DFT results

We ran r2SCAN ΔSCF on r2SCAN+rVV10 geometries on an N atom (in NO; bonded to O, and to 2 Si of the surface) of reacted NO (inserted into a surface Si-Si bond) on Si(100)-(2×1), with one H on each dimer atom (coverage 0.85 per nm²) (remark: not checked against measurements; other products may be lower) and found that its initial-state contribution to the N 1s core-level shift relative to N bonded to 3 H in gas-phase NH3 is 2.68 eV. We ran r2SCAN ΔSCF on r2SCAN+rVV10 geometries on an N atom (in N2, which has no bond to the surface; bonded to N; one of 2 alike) of reacted N2O (split into N2 (with no bond to the surface) and O (on Al)) on bare Al(111) (coverage 0.91 per nm²) (remark: not checked against measurements; other products may be lower) and found that its initial-state component of the N 1s binding-energy shift with respect to N bonded to one other N in the free N2O molecule (vacuum-referenced by adding the adsorbate-free surface's work function) is 0.27 eV.